hybrid DFT (HSE06) gives a Te_O center in low quartz (SiO2) (μ_tot(q = +2) = 2 μB, μ_tot(q = +1) = 1 μB, q = +2 in a metastable atomic configuration) (remark: such energies were too low in their lab check) a vertical emission energy if radiative (electron capture at charge +2) of 4.39 eV and a vertical photoionization energy (hole release from charge +2) of 3.44 eV.

DFT (r2SCAN) gives a Zn atom (bonded to 4 O; 3.98 Å from the defect) at interstitial H (charge -1; as H on metal; nearest metals Ga at 1.5 Å, Zn at 2.6 Å, Ga at 3.0 Å, Ga at 3.0 Å and Ga at 3.1 Å) in amorphous In-Ga-Zn-O (In:Ga:Zn = 1:3:2) (remark: not checked against measurements; a learned potential made the glass; usually not the lowest form at this charge; without the cell's charged background, about 0.2 eV higher per unit of positive charge; with the core hole its sign may differ) an initial-state Zn 1s binding-energy shift (relative to its element's mean in the defect-free film) of -0.30 eV and an initial-state Zn 1s binding-energy shift (relative to the same atom without the defect) of -0.07 eV.

DFT (r2SCAN) gives a N_i center in Ni3Si (Pm-3m) (NH3 and H2 partial pressures of 1 bar each, compound formation neglected) (remark: not checked against measurements) a log10 of the solubility in N atoms per host atom (100 °C) of -35.6, a log10 of the solubility in N atoms per host atom (400 °C) of -19.6 and a log10 of the solubility in N atoms per host atom (800 °C) of -12.0.

r2SCAN+rVV10 gives Sc in place of Ga paired with O in place of N at the 180° domain wall on (21-30) in wurtzite GaN (an IDB* with a kink every 2½ cells, whose step moves those kinks, charge +1, defect at (0.333, 0.667, 0) and (0.333, 0.667, -0.5) of the non-polar parent's cell, one defect per 87 Å² of wall) (remark: not checked against measurements) a barrier for the same area of wall without the defect of 1.138 eV.

DFT (r2SCAN) gives the F-43m SiGe host with gallium incorporated at 3.7% of the silicon lattice positions (8.7×10²⁰ cm⁻³) (ordered alloy, periodic dopants in charge state q = 0, undoped lattice parameters from r2SCAN, w/o SOC) (remark: not checked against measurements) a number of free holes per dopant of 1.

a collision-limit estimate on ωB97M(2)//PBE0-D3(BJ) gives the gas-phase reaction Te(NiPr2)2 → Te(NiPr2) + NiPr2 (remark: not checked against measurements) a log10 of an upper bound on the high-pressure rate constant in s⁻¹ (200 °C) of 2.0, a log10 of an upper bound on the high-pressure rate constant in s⁻¹ (300 °C) of 5.3 and a log10 of an upper bound on the high-pressure rate constant in s⁻¹ (400 °C) of 7.6.

DFT (r2SCAN) gives the Σ5 (210)[001] symmetric tilt grain boundary in fcc Ir (normal tensile loading at 0 K, zero lateral strain, bicrystal of 30 sites, 3.9 Å minimum width, 13 Å GB spacing, cutoff 450 eV) (remark: a rearranged structure's, as it gave way in part first, so it may depend much on the loading steps) a mean lateral stress (at the highest normal stress, tension positive) of 15.8 GPa and a shear stress on the boundary plane (at the highest normal stress) of 0.0 GPa.

hybrid DFT (HSE06) predicts that the Mg_Zn-V_Zn associate in wurtzite ZnO (P63mc) (Q = +1, S = 3/2, point group ~Cs) has a net spin on all the Mg atoms of 0.00 electrons, a net spin on all the O atoms of 2.95 electrons and a net spin on all the Zn atoms of 0.06 electrons.

ωB97M-V//ωB97X-D3(BJ) predicts that the gas-phase unimolecular decomposition of the GeCl3(OAc) cation to the GeCl3 cation and neutral OAc (remark: not checked against measurements) has a dissociation energy at 0 K of 2.20 eV.

PBE0-D3(BJ) on r2SCAN+rVV10 geometries gives one CH4 molecule in BPSG with an atomic ratio B:P:Si = 3:2:14 (modeled as Si28B6P4O75) (at the bottleneck of one simulation cell, within a ring of 5 Si, 2 B and 7 O, centered 1.98 Å from the nearest atom of the unperturbed glass, shortest contact H···O 2.03 Å) (remark: not checked against measurements; the glass is a bond-switching model; bonds of the glass change; counted from a lower form of the glass) a barrier to permeation (highest point of the easiest path through the glass, relative to the free gas) of 1.98 eV and a barrier to diffusion (highest point of the easiest path through the glass, relative to the lowest site) of 2.25 eV.

r2SCAN+rVV10 predicts that a freestanding (011)-oriented ZrO2 thin film 8 cation layers thick, cut from the ferroelectric orthorhombic Pca2_1 phase (c is the polar axis, 1 O per 38 Å² exchanged for F on each surface (2 F per O), faces assigned from the as-cleaved polarization) (remark: not checked against measurements; the film left that phase as it relaxed, and what it became depends on the search) has a mean bond length in cation layer 1 (counted from the polarization's positive face) of 2.082 Å, a mean bond length in cation layer 2 (counted from the polarization's positive face) of 2.149 Å, a mean bond length in cation layer 3 (counted from the polarization's positive face) of 2.124 Å, a mean bond length in cation layer 4 (counted from the polarization's positive face) of 2.128 Å, a mean bond length in cation layer 5 (counted from the polarization's positive face) of 2.127 Å and a mean bond length in cation layer 6 (counted from the polarization's positive face) of 2.123 Å.

ωB97X-D3(BJ) predicts that the gas-phase ligand exchange Nb(CH3O)5 + Si2H6 → NbH(CH3O)4 + CH3OSiH2SiH3 has a Nb-H distance (new bond in the first product) of 1.77 Å, a Nb-H Mayer bond order (new bond in the first product) of 0.95, a Hirshfeld charge on the Nb in the first product of 0.90 e, a Si-O distance (new bond in the second product) of 1.65 Å, a Si-O Mayer bond order (new bond in the second product) of 1.14 and a Hirshfeld charge on the Si at the reaction site in the second product of 0.29 e.

r2SCAN+rVV10 gives wurtzite GaN with 25% Sc on the cation sublattice ((0001) film, +1% biaxial strain, one Ga36Sc12N48 SQS) a mean Bader charge of Ga of 1.65 e, a mean Bader charge of Sc of 1.90 e and a mean Bader charge of N of -1.71 e.

HISS predicts that F on O's site in amorphous In-Ga-Zn oxide (In:Ga:Zn = 2:1:2) (mean over sites) (remark: a learned potential made the glass; not checked against measurements; the sites that gave a value needn't be typical) has a reaction energy of filling the O vacancy (negative if favourable) (from ½F2, charge 0 when empty and +1 when filled, Fermi level at the conduction band minimum) of -4.56 eV.

scalar-relativistic r2SCAN predicts that an isolated pair of neutral As and W atoms (lowest electronic state found, spin-unrestricted) has an expectation value of S² (0.8 Å apart) of 0.75, an expectation value of S² (0.9 Å apart) of 0.75, an expectation value of S² (1 Å apart) of 0.75, an expectation value of S² (1.1 Å apart) of 0.75, an expectation value of S² (1.2 Å apart) of 1.02 and an expectation value of S² (1.3 Å apart) of 3.77.

ωB97M-V/SMD//B3LYP-D4 predicts that the aqueous reaction SiF3(CH2SiH3) + H2O → SiH3(CH3) + SiF3(OH) (undissociated molecules at 1 mol/L in pure water, no explicit solvent) (remark: checked against only a few measurements) has a Gibbs energy of reaction at 25 °C of -81.6 kJ/mol and an electronic energy of reaction of -67.6 kJ/mol.

hybrid DFT (HSE06) gives S on P's site in In4AsP3 (P-43m) (an ordered alloy, with the pure elements as reservoirs) (remark: not checked against measurements) a formation energy with Fermi level in mid gap of -0.77 eV, a most stable charge with Fermi level in mid gap of 1 e and a formation energy with Fermi level at valence band top (charge +1) of -1.34 eV.

r2SCAN+rVV10 gives atomic O adsorbed on amorphous Si3N4 with 4.3 F and 4.3 NH per nm² (coverage 0.86 per nm²) (remark: one small patch, and a learned potential made the glass; the surface is metastable, as it has a lower form; a bond of the surface opens) a shortest bond from adsorbate O to surface Si of 1.60 Å.

PBE0-D3(BJ) predicts that the gas-phase reaction ZrCl2 → ZrCl + Cl (remark: not checked against measurements; a ground state's spin is unsure; spin-orbit coupling is treated only roughly) has a bond dissociation enthalpy at 298 K of 511.7 kJ/mol and a reaction entropy at 298 K and 1 bar of 109 J/(mol K).

RPBE + defect scattering theory predicts that a P_i center in NbSi2 (P6222) (remark: not checked against measurements) has a residual resistivity in the dilute limit (averaged over directions) of 63.1 μΩ cm per at.%.

DFT (r2SCAN) predicts that an O atom (neighbours In at 2.03 Å (which has 4 O), In at 2.08 Å (6 O), In at 2.09 Å (5 O); 2.72 Å from the defect) at an O vacancy holding one H (charge +1; as H on metal; the missing O was bonded to 4 In; nearest metals In at 2.0 Å, In at 2.1 Å, In at 2.4 Å, In at 2.4 Å and In at 3.7 Å) in In2O3 in the amorphous phase (remark: not checked against measurements; a learned potential made the glass; without the cell's charged background, about 0.2 eV higher per unit of positive charge; with the core hole its sign may differ) has an initial-state O 1s binding-energy shift (relative to its element's mean in the defect-free film) of 0.00 eV and an initial-state O 1s binding-energy shift (relative to the same atom without the defect) of 0.49 eV.

DFT (PBEsol) gives LiSr2Ge3 (Fddd) (structure optimized with r2SCAN, axes chosen so that c > b > a) a ballistic conductance per area (across the (111) plane) of 0.0666 ×10¹⁵ S/m².

DFT (r2SCAN) predicts that a W_i center in hexagonal GaN (μ_tot(q = +6) = 0 μB, μ_tot(q = +5) = 1 μB, q = +5 in a metastable atomic configuration) (remark: the same atoms are lower as another defect; an unsure charge correction; one charge would lose its carrier to a band; this method missed its lab check) has a transition level above valence band (+6/+5) of -0.13 eV and a transition level below conduction band (+6/+5) of 2.49 eV.

r2SCAN+rVV10 gives TiO2:Ga (rutile, 2 Ga_Ti + 1 V_O in 8 f.u.) (pseudomorphic (110) film on MoO2, lowest-energy arrangement identified, space group P1, parent rutile axes, a ≤ b) (remark: not checked against measurements; for one orientation of the dopants; the cell is polar, so this may be a frozen ferroelectric's response; undoped rutile TiO2 comes out much too soft; includes local shifts around the defects) an ionic polarization from formal charges of 6.8 μC/cm².

scalar-relativistic Hartree-Fock predicts that a neutral O atom interacting with a neutral Ba atom in vacuum (lowest-lying state found, central collision (b = 0), energy in the centre-of-mass frame) (remark: not checked against measurements) has a distance of closest approach (at 1 eV) of 1.532 Å, a distance of closest approach (at 3 eV) of 1.476 Å, a distance of closest approach (at 10 eV) of 1.330 Å, a distance of closest approach (at 30 eV) of 1.154 Å, a distance of closest approach (at 100 eV) of 0.934 Å and a distance of closest approach (at 300 eV) of 0.707 Å.

optB88-vdW//rev-vdW-DF2 predicts that CH3CHO* → CH3CO* + H* on Ni/Si-terminated NiSi(111) (remark: not checked against measurements) has a reaction energy (each species adsorbed separately) of -0.11 eV.

DFT (r2SCAN) predicts that a Si dangling bond with two Ge back bonds and one Si back bond near the interface between a HfO2/SiO2 stack and Si0.75Ge0.25(001) strained to the Si lattice constant (0.6 Å into the Si0.75Ge0.25 from interface 4, the lower (001) face of Si0.75Ge0.25 against SiO2, total charge 0, reaction: Si-H + NH3 → Si-NH2 + H2) (remark: one path at one site in one model; the bonds that change differ from those named; an end point may not be fully relaxed; more than one step, with one saddle converged; the path dips below its end; only H's modes are counted, with one too many at the saddle; not checked against measurements) has a zero-point correction to the forward barrier (with hydrogen) of -0.050 eV, a zero-point correction to the forward barrier (with deuterium) of -0.036 eV, a zero-point correction to the reverse barrier (with hydrogen) of 0.095 eV, a zero-point correction to the reverse barrier (with deuterium) of 0.067 eV, a zero-point correction to the reaction energy (with hydrogen) of -0.145 eV and a zero-point correction to the reaction energy (with deuterium) of -0.103 eV.

DD-r2SCAN gives a Ru_i center in m-HfO2 (μ_tot(q = 0) = 0 μB, μ_tot(q = -1) = 1 μB, q = -1 in a metastable atomic configuration) (remark: one charge is never the lowest (negative U)) a transition level above valence band (0/-1) of 6.01 eV and a transition level below conduction band (0/-1) of 0.57 eV.

HSE06 at r2SCAN's lattice predicts that the C_i-F_i associate in diamond cubic Si (Fd-3m) (charge -1, Cs symmetry, local vibrational mode: the 2nd highest of 3 found about its light atoms) (remark: further local modes may be missing) has a harmonic wavenumber (64-site cell, one k-point) of 939 cm-1.

DD-PBE0 gives nitrogen substituting for oxygen in amorphous InGaZnO4 (at an O site originally bonded to Ga at 1.92 Å, Zn at 2.00 Å, Ga at 2.11 Å, In at 2.25 Å) (remark: a learned potential made the glass; not checked against measurements, and a related check on crystals missed; one site in one model) a reaction energy of filling the O vacancy (negative if favourable) (from ½N2, charge 0 when empty and -1 when filled, Fermi level at the conduction band minimum) of -0.93 eV and a reaction energy of filling the O vacancy (negative if favourable) (from ½N2, charge +2 when empty and -1 when filled, Fermi level at the conduction band minimum) of -1.35 eV.

DFT (r2SCAN) predicts that a vacancy of F in CaF2 (Fm-3m) (charge +1, atom: F with 4 Ca at 2.30 to 2.50 Å, 2.5 Å from the defect) has a Bader charge of F (ground state) of -0.85 e and a change in the Bader charge of F (from the perfect crystal) of 0.00 e.

a mean-field microkinetic model on r2SCAN+rVV10//rev-vdW-DF2 (worse than guessing on published processes) predicts that AB-type thermal ALD of Rh on Rh(111) (A = CpRh(CO)2, B = (CH3)2NNH2) (doses: 10 Pa for 2 s then 100 Pa for 10 s, with 5 s purges) (remark: this model missed its lab check; the model has no sink for the precursor's carbon, so any that stays limits growth; the slab's lower magnetic state isn't used; no growth of Rh, with solid C favoured; that may be false, as this functional puts deposition too far uphill; not yet steady) has a net Rh growth per cycle (100 °C) of 0.0053 atoms/nm².